| Crystal | Space group | Case | Theory | Remark | Result |
|---|---|---|---|---|---|
| rhombohedral Cu3VSe3Te | #160 | - | r2SCAN | - | E_f -0.5 eV/atom |
| hexagonal Hf3W3Ge2Si | #189 | - | PBEsol | - | average volume per atom 16 A^3/atom |
| tetragonal CsCo2P2 | #139 | +0.8% [001] uniaxial strain | HSE06 | without LO-TO splitting | highest optical phonon frequency at Γ 414 cm^-1 |
| cubic Ag3NbS4 | #215 | - | PET-OMat-S+D3(BJ) (machine-learned potential) | - | E_f -0.4 eV/atom |
| orthorhombic V5Cu | #65 | - | rev-vdW-DF2 | - | electronic DOS in a window of about ±0.2 eV centered on the Fermi energy 1.067 states/eV per atom |
| rhombohedral Ge5SSe3Te | #160 | - | PBE0-1/3 | - | calculated minimum vertical band gap 1.842 eV |
| monoclinic Ca3Pd6Sn2Pb | #12 | - | r2SCAN | - | K_0 49 GPa |
| In4NP3 | R3m | +3% biaxial strain in the (0001) plane | r2SCAN | - | average volume per atom 24 A^3/atom |
| monoclinic Ag2Al2STeSe2 | #5 | (001) plane strained biaxially by -1% | r²SCAN+D4 | - | calculated bandgap energy 1.9 eV |
| orthorhombic NiCd3O4 | #47 | - | r2SCAN | doubtful: the gap is so narrow that the bands may be inverted | m_e* 0.18 m₀ |
| Cd5SSe4 | R3m | - | LDA | - | K_0 62 GPa |
| SrPb5Te6 | C2/m | - | HSE06 | - | E_f -0.7 eV/atom |
| monoclinic In4AlSb2P3 | #8 | - | BEEF-vdW | - | E_mix (ref. In4AlSb5 and In4AlP5, both Imm2) 37.12 meV atom⁻¹ |
| trigonal Fe3Al2Ge | #164 | - | LDA | - | electronic DOS in a window of about ±0.2 eV centered on the Fermi energy 0.905 states/eV per atom; degree of spin polarisation around E_F -47.29 %; maximum site-projected spin moment 0.444 μB |
| tetragonal Fr3LuF6 | #87 | - | PET-MAD-S 1.6+D3(BJ) (machine-learned potential) | - | lowest q = 0 optical phonon frequency ν_opt (minus sign if imaginary) 47.20 cm^-1 |
| tetragonal Sr5Mg | #123 | - | r2SCAN | - | average volume per atom 50 A^3/atom |
| InGa4BP6 | P3m1 | - | r²SCAN+D3(BJ) | - | average volume per atom 19 A^3/atom |
| tetragonal LaIrSiN | #129 | - | MACE-MPA-0 (machine-learned potential) | without LO-TO splitting | highest optical phonon frequency at Γ 660 cm^-1 |
| hexagonal Ga4Se3S | #186 | (0001) plane strained biaxially by +1.2% | HSE06+D3(BJ) | - | calculated bandgap energy 1.7 eV |
| RuIrCuAl3 | P2/m | - | PBEsol | without LO-TO splitting | highest optical phonon frequency at Γ 398 cm^-1 |
| monoclinic Cs2HgGeS4 | #5 | - | PBEsol | - | Voigt–Reuss–Hill shear modulus 7.75 GPa; Young's modulus (Voigt–Reuss–Hill average) 21.09 GPa; Poisson's ratio ν_H in the Hill approximation 0.361; speed of sound (longitudinal, polycrystalline) 2.772 km/s; polycrystalline transverse sound velocity 1.294 km/s |
| trigonal HfW2O8 | #164 | - | HSE06+D3 | - | calculated bandgap energy 5.3 eV |
| rhombohedral SrLaSbS | #160 | - | TM | - | average volume per atom 31 A^3/atom |
| Cd3SnTe4 | I-42m | - | PBEsol | - | directional harmonic mean hole mass ⟨1/m_h*⟩⁻¹ 0.586 m₀ |
| tetragonal Ti2WRh | #123 | - | HSE06 | - | calculated bandgap energy 0.0 eV |
| tetragonal AgCuZnSiSe4 | #82 | - | HSE03+SOC | - | m_e* 0.14 m₀ |
| rhombohedral Ba2CdTeO6 | #148 | (0001) plane strained biaxially by +3.6%, remaining dimensions unchanged | SevenNet-0+D3(BJ) (machine-learned potential) | - | E_strain 26.81 meV atom⁻¹; average in-plane normal stress (+ tensile, − compressive) 7.343 GPa |
| orthorhombic TaIrRhZn | #44 | - | PBEsol+DMFT | - | highest long-lived on-site d-electron moment in the paramagnetic (PM) phase 0.032 μB; maximum short-time (τ = 0) d-shell moment 1.188 μB; mass enhancement factor 1.029 |
| tetragonal YCuMnGe2 | #119 | - | r2SCAN | - | average volume per atom 17 A^3/atom |
| orthorhombic MgCdInBi | #47 | -2.4% [001] uniaxial strain, lateral dimensions fixed | MACE-MPA-0 (machine-learned potential) | doubtful: it relaxed to a cell whose proportions differ from the given one's by over 8% | lowest q = 0 optical phonon frequency ν_opt (minus sign if imaginary) 32.50 cm^-1 |
| rhombohedral WTiCN | #160 | at 7.5 gigapascals | WC | - | electronic DOS in a window of about ±0.2 eV centered on the Fermi energy 0.332 states/eV per atom; mean carrier speed at the Fermi energy 6.307 10⁵ m/s |
| hexagonal B2Cl3I3 | #174 | at 1.5 gigapascals | rVV10 | - | calculated minimum vertical band gap 2.413 eV |